Crystal	Space group	Theory	Result	observed
ScGaF6	Fm-3m	PET-MAD-S 1.6 (machine-learned potential)	incompressibility 107 GPa	-
Ag<sub>5</sub>InF<sub>8</sub>	C2/m	DFT-r2SCAN	incompressibility 47 GPa	-
WPd<sub>6</sub>Zn	P4/mmm	DFT-PBEsol	DOS within ~0.2 eV of E<sub>F</sub> 0.368 states/eV per atom; isotropic shear modulus μ (Hill approximation) 93.17 GPa; polycrystalline Young's modulus (Hill) 243.7 GPa; single-crystal elastic constant C11 307.2 GPa; single-crystal elastic constant C12 171.3 GPa; single-crystal elastic constant C13 166.1 GPa	-
molybdenum diarsenide	P6<sub>3</sub>/mmc	DFT-HSE06	calculated energy band gap 0.00 eV	MoAs2 (C2/m): band gap 0 eV (a metal, no gap)